Computed values

Compound  Case  Method  Remark  ΔBE(Ga 2p3/2) vs. the substrate peak [eV]  Ga 2p3/2 XPS shift due to initial-state effects, measured from the substrate's own peak [eV]  Ga 2p3/2 core-level shift from the substrate line (final-state part only) [eV]
amorphous InGaZnO4 surface with OH at an areal density of 6.9 nm⁻²  surface Ga atom (bonded to 3 O, and to Cl of the adsorbate; 1.2 Å below the adsorbate-free surface's top heavy atom) beside reacted SiHCl3 (split into Cl2HSi (on O) and Cl (on Ga)), surface coverage 0.86 nm⁻²  r²SCAN ΔSCF on r²SCAN+rVV10 geometries  its lab check passed, but had no case like this; one small patch, and a learned potential made the glass; the surface is metastable, as it has a lower form; other products may be lower  0.77  0.47  0.30